{"compound": "LaPt2Al2", "space_group": "#129", "method": "PBEsol", "formation enthalpy [eV per atom]": -1.08}
{"compound": "K2(SH)I", "space_group": "#11", "method": "r²SCAN+rVV10", "formation enthalpy [eV per atom]": -1.22}
{"compound": "ordered Hf0.75Ti0.25C", "space_group": "#221", "method": "r²SCAN", "B_0 [GPa]": 245}
{"compound": "Ti3SnC", "space_group": "#221", "method": "r²SCAN", "E_surf for the lowest-energy termination of the most easily formed face [J m-2]": 1.00, "work function Φ for the most stable facet and termination [eV]": 4.00}
{"compound": "Ta2VO6", "space_group": "P42/mnm", "system": "neutral O vacancy, O-rich", "method": "r²SCAN", "defect formation energy [eV]": 6.68}
{"compound": "HfNb5C6", "space_group": "#12", "system": "neutral carbon monovacancy (V_C)", "method": "r²SCAN", "change in total cell magnetization due to one vacancy [μB]": 0.00}
{"compound": "Ruddlesden-Popper Ba2SnO4", "method": "G₀W₀@r²SCAN", "calculated G₀W₀ gap [eV]": 4.75}
{"compound": "Na2ZrTe3", "space_group": "#12", "method": "DD-r²SCANH with spin-orbit coupling", "offset of the lowest direct gap above the band gap computed with DD-r²SCANH [eV]": 0.34}
{"compound": "grattarolaite (Fe3O3(PO4))", "method": "r²SCAN+U", "magnetic moment [μB/atom]": 0.00}
{"compound": "GdB2O4(OH)", "space_group": "#4", "method": "r²SCAN", "shear modulus G [GPa]": 53, "Young's modulus E [GPa]": 138}
{"compound": "ordered MgTe0.5Se0.5", "space_group": "#160", "system": "substitutional nitrogen impurity at the tellurium site (N_Te)", "method": "the study of a defect (r²SCAN+rVV10, against HSE06's band edges, with one trapped carrier's self-interaction removed)", "E_f(defect) at E_F = (E_V + E_C)/2 for the most favorable chemical potentials [eV]": 1.11}
{"compound": "Zn2TeS", "space_group": "Cm", "method": "r²SCAN+rVV10", "shear modulus G [GPa]": 30, "Young's modulus E [GPa]": 77}
{"compound": "La2Zn7Ga", "space_group": "#115", "method": "r²SCAN", "B_0 [GPa]": 77}
{"compound": "AlB2-type NbB2", "space_group": "#191", "system": "(11-22) slab", "method": "r²SCAN", "electron work function [eV]": 4.32, "expt.": "NbB2 (P6/mmm): work function 3.65 eV (thermionic emission)"}
{"compound": "CsCl-type ScRh", "system": "(1 1 0) slab, slab: large", "method": "the study of adsorption in HSE06 (starting from r²SCAN's structures)", "E_ads of CO (HSE06) [eV]": -2.06}
{"compound": "YCo3Si2", "space_group": "#191", "system": "ISPIN = 1", "method": "r²SCAN", "density ρ [g/cc]": 6.67, "crystal binding energy relative to isolated atoms [eV per atom]": 5.19, "Fermi-level density of states [per eV per atom]": 0.40}
{"compound": "LiAgV2O4F4", "space_group": "#13", "system": "neutral oxygen monovacancy (v_O), O-rich limit", "method": "HSE06+D3", "defect formation energy [eV]": 2.24}
{"compound": "6H-Ba3InRu2O9", "system": "neutral oxygen monovacancy (V_O), O-rich limit", "method": "r²SCAN", "defect formation energy [eV]": 3.60}
{"compound": "Mg3WO6", "space_group": "#148", "method": "DD-RSH-CAM with spin-orbit coupling", "calculated DD-RSH-CAM direct–fundamental gap difference E_g,dir − E_g [eV]": 0.12}
{"compound": "ErNi4In", "space_group": "#216", "method": "r²SCAN", "shear modulus G [GPa]": 63, "Young's modulus E [GPa]": 165}
{"compound": "ordered Mg0.25Hg0.75S", "space_group": "#121", "method": "r²SCAN", "calculated VBM–CBM gap [eV]": 0.77}
{"compound": "SrBi4O8", "space_group": "P-1", "method": "r²SCAN", "density ρ [g/cc]": 7.27, "energy above the convex hull of competing phases [meV per atom]": 157, "crystal binding energy relative to isolated atoms [eV per atom]": 3.97}
{"compound": "Fe3Pd4", "space_group": "C2/m", "system": "(31-1) surface", "method": "RPBE", "ΔE_H (RPBE) [eV]": -0.26, "ΔE_S (RPBE) [eV]": -1.404, "RPBE adsorption energy difference E_ads(H) − E_ads(S) [eV]": 1.14}
{"compound": "B20 MnGe", "method": "r²SCAN", "average volume per atom [Å³ per atom]": 14.4}
{"compound": "Sc5Si3", "space_group": "#193", "method": "r²SCAN", "average volume per atom [Å³ per atom]": 19.6}
{"compound": "HoMgCd", "space_group": "P-62m", "system": "(11-21) surface", "method": "r²SCAN", "surface energy γ [J m-2]": 1.06}
{"compound": "K3IrO4", "space_group": "#139", "method": "r²SCAN", "elongation of the equilibrium crystal habit": 1, "particle flatness (Wulff model)": 1.415, "area fraction of the dominant facet family in the Wulff shape [%]": 46, "mean surface energy of the equilibrium morphology [J m-2]": 0.42, "formation energy of a 5-nanometer particle [eV per atom]": -1.330, "Wulff crystal sphericity": 0.92}
{"compound": "KSn3Te4", "space_group": "#65", "system": "(0 1 0) slab", "method": "PBEsol", "surface energy γ [J m-2]": 0.18}
{"compound": "RhBe16Sn7Ge8As32", "space_group": "P-4", "method": "HSE06", "calculated VBM–CBM gap [eV]": 0.00}
{"compound": "Ni2AlGe3", "space_group": "#20", "method": "r²SCAN", "formation enthalpy [eV per atom]": -0.26}
{"compound": "Ti3Mo2Ge3", "space_group": "#193", "method": "r²SCAN", "shear modulus G [GPa]": 70, "Young's modulus E [GPa]": 185}
{"compound": "VSe2", "space_group": "#194", "method": "r²SCAN+rVV10", "formation enthalpy [eV per atom]": -0.85}